[optB88-vdW//rev-vdW-DF2] *SiCl4 → *SiCl3 + *Cl over Ru(0001) (remark: the same calculation in rev-vdW-DF2 missed its lab check): reaction barrier measured from the adsorbed reactant = 0.32 eV, energy of the activated complex relative to the reactant in the gas phase = -0.32 eV
[optB88-vdW//rev-vdW-DF2] *CH2CH(CH2)O → *CH2CHCH2 + *O over Mo(111) (remark: the same calculation in rev-vdW-DF2 missed its lab check): reaction barrier measured from the adsorbed reactant = 0.31 eV